{"formula": "AuIn3Sb4", "sg": "I-42m", "xc": "PBEsol", "E_f [eV/atom]": 0.03}
{"formula": "ordered Ba0.5Sr1.5MgP2", "sg": "Cm", "xc": "vdW-DF3-opt2", "E_f [eV/atom]": -1.08}
{"formula": "Cu2Sr", "sg": "Fd-3m", "xc": "PBEsol", "E_f [eV/atom]": 0.09}
{"formula": "TlPS2Se2", "sg": "P1", "xc": "PET-MAD-S 1.6 (machine-learned potential)", "E_f [eV/atom]": -0.25}
{"formula": "VCu3S3Se", "sg": "R3m", "xc": "r²SCAN", "E_f [eV/atom]": -0.70}
{"formula": "MnTi3Ba2As4O2", "sg": "Fmmm", "xc": "r²SCAN", "remark": "doubtful", "E_f [eV/atom]": -1.69}
{"formula": "CoMg5", "sg": "P4/mmm", "xc": "SCAN", "E_f [eV/atom]": 0.10}
{"formula": "Ti3B2", "sg": "P4/mbm", "xc": "LDA", "E_f [eV/atom]": -0.64}
{"formula": "ordered Hf0.25Zr0.75C", "sg": "Pm-3m", "xc": "WC", "remark": "doubtful: it includes the strain energy of another functional's geometry", "E_f [eV/atom]": -1.02}
{"formula": "NiRuHfSi2", "sg": "I-4m2", "xc": "HSE06", "E_f [eV/atom]": -0.84}
{"formula": "ZrTiS4Br3Cl", "sg": "P1", "xc": "vdW-DF-C09", "E_f [eV/atom]": -1.46}
{"formula": "LiICl", "sg": "P1", "xc": "PBEsol", "E_f [eV/atom]": -1.15}
{"formula": "WTiC", "sg": "P31m", "xc": "r²SCAN+SOC", "E_f [eV/atom]": -0.54}
{"formula": "In4Al2As3P3", "sg": "P3m1", "xc": "r²SCAN", "E_f [eV/atom]": -0.45}
{"formula": "ZnTlAsSe", "sg": "R3m", "xc": "PBEsol", "E_f [eV/atom]": -0.18}
{"formula": "Cu4SnSb10", "sg": "R3m", "xc": "LDA", "remark": "doubtful: it includes the strain energy of another functional's geometry", "E_f [eV/atom]": 0.26}
{"formula": "GaAl2BAs4", "sg": "Amm2", "xc": "r²SCAN", "E_f [eV/atom]": -0.30}
{"formula": "Pd3WMo2Hf6", "sg": "Cmmm", "xc": "HSE06", "E_f [eV/atom]": -0.45}
{"formula": "PtTiGeSi", "sg": "Pmn21", "xc": "PBEsol", "E_f [eV/atom]": -0.61}
{"formula": "MoTiGe4", "sg": "Cmmm", "xc": "HSE06", "remark": "doubtful: it includes the strain energy of another functional's geometry", "E_f [eV/atom]": -0.22}
{"formula": "InLuTe2", "sg": "R3m", "xc": "PBEsol", "E_f [eV/atom]": -0.86}
{"formula": "NiLaSb", "sg": "P63/mmc", "xc": "PBEsol", "E_f [eV/atom]": -0.88}
{"formula": "Al7P2As2Sb3", "sg": "I-4m2", "xc": "r²SCAN", "E_f [eV/atom]": -0.45}
{"formula": "PbIn2F4", "sg": "I4/mmm", "xc": "MS0", "remark": "doubtful: it includes the strain energy of another functional's geometry", "E_f [eV/atom]": -1.90}
{"formula": "Zn2CuNiPd2Ti2", "sg": "P-4m2", "xc": "LDA", "remark": "doubtful: it includes the strain energy of another functional's geometry", "E_f [eV/atom]": -0.42}
{"formula": "BSe", "sg": "R-3m", "xc": "rev-vdW-DF2", "E_f [eV/atom]": -0.16}
{"formula": "InIrFeHf", "sg": "F-43m", "xc": "RPA@r²SCAN", "E_f [eV/atom]": -0.45}
{"formula": "CuK4TlO2S", "sg": "P4/mmm", "xc": "PBEsol", "E_f [eV/atom]": -0.92}
{"formula": "Cr10MnCu", "sg": "C2/m", "xc": "r²SCAN", "remark": "doubtful", "E_f [eV/atom]": 0.08}
{"formula": "AlSc3O6", "sg": "R-3", "xc": "r²SCAN+D3(BJ)", "E_f [eV/atom]": -3.78}
{"formula": "HgZr2ScN", "sg": "P4/mmm", "xc": "RPA@r²SCAN", "E_f [eV/atom]": -0.98}
{"formula": "Al3W8C", "sg": "P422", "xc": "HSE06", "E_f [eV/atom]": 0.33}